DFT results

Al₂SeS₂ (space group Cc) / SCAN (remark: doubtful: it includes the strain energy of another functional's geometry) / ΔE_mix vs. Imm2 Al₂S₃ and Imm2 Al₂Se₃ 5.465 meV/atom